ilmenite BiNaO₃, under an applied pressure of 4.5 GPa
functional: HSE06@PBE
calculated direct band gap: 2.714 eV

ordered Sn₀.₀₆₂₅Ge₀.₀₆₂₅Si₀.₈₇₅ in P4̄2m
functional: WC
calculated direct band gap: 0.218 eV